DFT results

Compound & Space group & System & Method & Remark & Result \\
\hline
tetragonal As₃SiTi₂ & P-4m2 & Hf substituting for Ti, 1 of 8 replaced & HSE12s & - & density of states within about 0.4 eV of the Fermi level 0.270 states/eV per atom \\
Ba3CaMg2 & P4/mmm & (101) surface, 8.2 Å film & LDA & - & calculated band gap 0.0 eV \\
Co2NiCuAl4 & Pmm2 & Rh substituting for Co (site 1 of 2), 1 in 8 & SG4 & - & density of states within about 0.4 eV of the Fermi level 0.411 states/eV per atom \\
monoclinic CuMg₂Si₄Sr₂Zn₃ & Cm & - & PBEsol & - & density 4.331 g/cm³; mean distance to the nearest neighbour 2.593 Å; lattice constant a 16.76 Å; lattice constant b 4.175 Å; lattice constant c 7.238 Å; β of the conventional cell 115.6 ° \\
triclinic B₃CSc₄Ta₂ & P1 & - & r2SCAN & - & transverse speed of sound in a polycrystal 3.383 km/s; elastic Debye temperature 444.5 K \\
monoclinic S₂Se₈Sn₄Zr & Cm & freestanding sheet, 1L & HSE06+D3(BJ) & - & ionization energy 6.5 eV \\
AuIn & P63/mmc & - & PBEsol & - & density of states within about 0.4 eV of the Fermi level 0.405 states/eV per atom \\
monoclinic Ge₇Ni₃Pt₅Si & Pm & Al substituting for Ge (site 7 of 7), 1 of 21 replaced & PBEsol & - & substitution energy -0.7 eV \\
tetragonal FeMnO₆Sr₂ & P4/mmm & neutral O vacancy (next to 1 Fe and 1 Mn), 40 atoms per supercell & r2SCAN & - & density of states within about 0.4 eV of the Fermi level 0.080 states/eV per atom; spin polarisation near the Fermi level 66.16 %; net spin moment of the cell 29.99 μB; largest spin moment on one atom 3.698 μB \\
Sc4O & Pm-3m & - & LDA & - & density of states within about 0.4 eV of the Fermi level 1.406 states/eV per atom \\
Sr2MnPt3Si4 & C222 & Co substituting for Pt (4-fold site), 1 in 9 & vdW-DF2 & doubtful & density of states within about 0.4 eV of the Fermi level 0.589 states/eV per atom; spin polarisation near the Fermi level -10.76 %; net spin moment of the cell 6.49 μB; largest spin moment on one atom 2.500 μB \\
monoclinic Co₃O₆Y & C2/m & Mn substituting for Co (site 1 of 2), 1 of 9 replaced & r2SCAN+rVV10 & doubtful: the cell isn't fully relaxed & net spin moment of the cell 10 μB; largest spin moment on one atom 2.777 μB \\
Nb2GaN & P63/mmc & (11-20) surface, 7.8 Å film & PET-OMAD-S (machine-learned potential) & - & surface energy 2.0 J/m2 \\
Ag2AuGaF6 & C2/m & (010) surface, 12.8 Å film & r2SCAN & - & calculated smallest direct gap 1.827 eV \\
MgCd2Zn4Te7 & R3m & neutral O interstitial, 42-atom cell, from the pure elements & SOGGA & doubtful: it includes the strain energy of another functional's geometry & formation energy -0.7 eV \\
Pd₅Sn & - & slab cut parallel to the (110) plane, thickness ≈ 9 Å, indexed as {111} in the underlying cubic cell & HSEsol & - & work function 5.1 eV \\
hexagonal C₂TaW(11-20) slab & P-6m2 & 5.9 Å slab & r2SCAN+SOC & - & work function 4.4 eV \\
La5Ru2Au & Fmmm & neutral Ru vacancy, 32-atom cell, from the pure elements & HSE06 & doubtful: it includes the strain energy of another functional's geometry & formation energy 1.2 eV \\
orthorhombic CaGa₃Ru₂(110) slab & Cmcm & 12.1 Å slab & r2SCAN & - & mean distance to the nearest neighbour 2.543 Å; distance between the film's outermost nuclei 11.91 Å; shortest distance between two atoms 2.433 Å \\
tetragonal Ir₂PdSi₂ & P4/mbm & - & PBEsol & - & volume 14 Å³/atom \\
CdZn3S2Te2 & P3m1 & (11-20) surface, 8.3 Å film & r2SCAN & - & ionization energy 5.7 eV \\
Nb5W2 & I4/mmm & (100) surface, 8.0 Å film & PBEsol & - & surface energy 3.1 J/m2 \\
orthorhombic SnTi₃(010) slab & - & 5.2 Å slab & HSEsol & - & density of states within about 0.2 eV of the Fermi level 1.150 states/eV per atom \\
Y4CN & Imma & (110) surface, 10.0 Å film & LDA & - & work function 2.2 eV \\